Crystal & Space group & System & Functional & Result \\
\hline
monoclinic W3MoC2 & P2/m, no. 10 & - & DFT-HSE06 & DOS near E_F (about ±0.4 eV) 0.415 states/eV per atom \\
Ta3AlC2 & P63/mmc & - & TM & DOS near E_F (about ±0.4 eV) 0.187 states/eV per atom \\
HfFeB4 & Cmmm & Ga substituting for B (site 2 of 3), 1 in 16 & DFT-r2SCAN & DOS near E_F (about ±0.4 eV) 0.334 states/eV per atom \\
Pt2NiAl3 & R3m & Ga substituting for Al (site 2 of 3), 4.76% Ga & DFT-r2SCAN & DOS near E_F (about ±0.4 eV) 0.473 states/eV per atom \\
tetragonal Mg3AgIn12 & P4/mmm, no. 123 & neutral magnesium-site vacancy (site 1 of 2), 32-atom host supercell & DFT-HSE06 & DOS near E_F (about ±0.4 eV) 0.389 states/eV per atom \\
tetragonal Hf2Ga2Al & P4/mbm, no. 127 & - & DFT-r2SCAN & DOS near E_F (about ±0.4 eV) 0.413 states/eV per atom \\
rhombohedral In3Sn3Se8 & R-3m, no. 166 & neutral antisite tin on the selenium sublattice (next to 2 In and 2 Sn), 28-atom host supercell & DFT-PBEsol & DOS near E_F (about ±0.4 eV) 0.195 states/eV per atom \\
triclinic CsHg & P-1, no. 2 & cadmium incorporated on the mercury sublattice (9-fold site), 1 in every 16 substituted & rev-vdW-DF2 & DOS near E_F (about ±0.4 eV) 0.726 states/eV per atom \\
orthorhombic ZrInSb2 & Amm2, no. 38 & neutral hydrogen at an interstitial site, 24-atom host supercell & DFT-r2SCAN & DOS near E_F (about ±0.4 eV) 0.322 states/eV per atom \\
triclinic Cr2Ta2C3 & P-1, no. 2 & zirconium incorporated on the tantalum sublattice, 1 in every 10 substituted & r2SCAN+SOC & DOS near E_F (about ±0.4 eV) 0.471 states/eV per atom \\
hexagonal Zr4InGeN2 & P-6m2, no. 187 & neutral nitrogen self-interstitial, 32-atom host supercell & HISS & DOS near E_F (about ±0.4 eV) 0.330 states/eV per atom \\
monoclinic Cu2AlTeSe2 & Cm, no. 8 & nitrogen incorporated on the tellurium sublattice, 1 in every 6 substituted & HISS & DOS near E_F (about ±0.4 eV) 0.453 states/eV per atom \\
cubic HfZrCr4 & F-43m, no. 216 & molybdenum incorporated on the chromium sublattice, 1 in every 16 substituted & DFT-PBEsol & DOS near E_F (about ±0.4 eV) 0.784 states/eV per atom \\
hexagonal TiV2 & P6_3/mmc, no. 194 & - & DFT-PBEsol & DOS near E_F (about ±0.4 eV) 1.792 states/eV per atom; modulus of rigidity (Hill average) 8.56 GPa; VRH-averaged elastic modulus E 25.23 GPa; elastic tensor component C11 178.7 GPa; elastic tensor component C12 161.9 GPa; elastic tensor component C13 142.0 GPa \\
cubic Ta3In & Pm-3n, no. 223 & magnesium incorporated on the indium sublattice, 1 in every 8 substituted & DFT-HSE06 & DOS near E_F (about ±0.4 eV) 0.998 states/eV per atom \\
hexagonal Sc2AsSe & P6_3/mmc, no. 194 & bismuth incorporated on the scandium sublattice, 6.25% Bi doping & DFT (LDA) & DOS near E_F (about ±0.4 eV) 0.452 states/eV per atom \\
hexagonal Ag5In & P-62m, no. 189 & gallium incorporated on the indium sublattice, 1 in every 6 substituted & r2SCAN+SOC & DOS near E_F (about ±0.4 eV) 0.269 states/eV per atom \\
orthorhombic HfWAs2 & Pmc2_1, no. 26 & - & DFT-r2SCAN & DOS near E_F (about ±0.4 eV) 0.356 states/eV per atom \\
monoclinic La2Pt2Ge3 & P2_1/m, no. 11 & silicon incorporated on the germanium sublattice (3-fold site), 1 in every 12 substituted & DFT-HSE06 & DOS near E_F (about ±0.4 eV) 0.291 states/eV per atom \\
VCuZn6 & P4/mmm & - & DFT-HSE06 & DOS near E_F (about ±0.4 eV) 0.296 states/eV per atom \\
Cr2GaC MAX phase & P6_3/mmc, no. 194 & beryllium incorporated on the gallium sublattice, 1 in every 8 substituted & HISS & DOS near E_F (about ±0.4 eV) 0.206 states/eV per atom \\
cubic Mg2VO4 & Fd-3m, no. 227 & - & DFT-HSE06 & DOS near E_F (about ±0.4 eV) 0.000 states/eV per atom; largest single-site spin moment (m_max) 0.811 μB \\
Nb2C & P-3m1 & W substituting for Nb, 1 in 18 & DFT-PBEsol & DOS near E_F (about ±0.4 eV) 0.475 states/eV per atom \\
Zr2TiSi2 & P4/mbm & V substituting for Ti, 1 in 6 & optB88-vdW & DOS near E_F (about ±0.4 eV) 0.827 states/eV per atom \\
NbWS3Se & - & bromine incorporated on the selenium sublattice in a sheet, 1 in every 6 substituted & r2SCAN-L & DOS near E_F (about ±0.4 eV) 0.395 states/eV per atom \\
orthorhombic Ba5In2Sn & Fmmm, no. 69 & - & DFT-PBEsol & DOS near E_F (about ±0.4 eV) 1.083 states/eV per atom \\
Mo3VS3Se5 & P3m1 & Ti substituting for Mo (site 1 of 3), 1 in 9 & r2SCAN+rVV10 & DOS near E_F (about ±0.4 eV) 0.310 states/eV per atom; spin polarization near the Fermi level -6.04 %; largest single-site spin moment (m_max) 1.056 μB \\
L10 AuCu & - & - & DFT-PBEsol & DOS near E_F (about ±0.4 eV) 0.300 states/eV per atom \\
rhombohedral Mg2IrCuO6 & R3, no. 146 & neutral copper-site vacancy, 40-atom host supercell & PBEsol+U & DOS near E_F (about ±0.4 eV) 0.601 states/eV per atom \\
Au2In2SnBi & R3m & neutral Sn-on-Bi antisite, 24-atom cell & DFT (LDA) & DOS near E_F (about ±0.4 eV) 0.409 states/eV per atom \\
cubic YAgCuIn & F-43m, no. 216 & - & OFR2 & DOS near E_F (about ±0.4 eV) 0.370 states/eV per atom \\
tetragonal Hf4Ir3Zn & I4/mmm, no. 139 & neutral boron at an interstitial site, 32-atom host supercell & DFT-PBEsol & DOS near E_F (about ±0.4 eV) 0.581 states/eV per atom \\